compound	space group	method	vibrational free energy at 50 K [meV/atom]	vibrational free energy at 100 K [meV/atom]	vibrational free energy at 200 K [meV/atom]	vibrational free energy at 298 K [meV/atom]	vibrational free energy at 600 K [meV/atom]	vibrational free energy at 1000 K [meV/atom]
Cs3 Sr2 Te6 U1	#12	r²SCAN+rVV10	13	4	-31	-78	-266	-576
N3 Y1 Zn3	#194	r2SCAN	56	54	42	22	-77	-264